Calculated properties

## Co2FeGa in Fm-3m, vacancy: Co
two-component LDA results
fraction of the positron density within 2 Å of the Co vacancy: 83 %